Calculated properties

Compound  Space group  System  Method  Remark  Result
3C-SiC  F-43m  Cl atom occupying a C lattice site, defect charge +2, spin moment 1 μ_B, 1×10²⁰ defects per cm³, 300 K, BTE-RTA, phonon-electron scattering not included  r²SCAN + T-matrix and Boltzmann transport  this method missed its lab check on dopants that give free carriers; the defect's scattering is probably a little low; leaves out scattering by the defect's spin or reorientation; may not be converged in the phonon mesh  phonon frequency (below which 50% of the heat is carried) 2.1 THz; phonon mean free path (below which 50% of the heat is carried) 2600 nm
zinc-blende BN  -  vacancy-Mg pair (Vac_{B}–Mg_{B}), charge -1, spin 1/2, about C1 symmetry, nucleus: B with 4 N at 1.51 to 1.58 Å, 1.51 Å from the atom with the most spin  r²SCAN on HSE06 geometries  the ground state is unsure  quadrupole coupling eQVzz/h of ¹¹B -0.58 MHz; net spin on the atom (in its Voronoi cell) -0.008 electrons
hydroxylated bixbyite In₂O₃(111), OH_br density = 3.4 nm⁻² (br = bridging)  -  reaction OH* + N2H4 → NHNH2* + H2O (surface group's replacement), in-plane supercell area 1.78 nm²  transition-state theory on r²SCAN+rVV10  not checked against measurements; the barrier may be largely the molecule's release from another site; the products lie above the transition state  log10 of the rate constant of crossing the barrier in s⁻¹ (from the adsorbed state, 100 °C) 2.0; log10 of the rate constant of crossing the barrier in s⁻¹ (from the adsorbed state, 200 °C) 4.4; log10 of the rate constant of crossing the barrier in s⁻¹ (from the adsorbed state, 300 °C) 6.0; log10 of the rate constant of crossing the barrier in s⁻¹ (from the adsorbed state, 400 °C) 7.1
GaP  F-43m  Ga PKA, individual trajectory, 144-atom cell, T = 0 K, struck atom bound to 4 P atoms and given 14.3 eV of kinetic energy, directed about 3° from [111] and 3° from the direction of a bonding partner, P atom 2.4 Å forward along the recoil axis at a lateral offset of 0.1 Å  HSE06 on r²SCAN geometries  not checked against measurements  potential energy over the perfect crystal's (at the trajectory's highest frame) 12.49 eV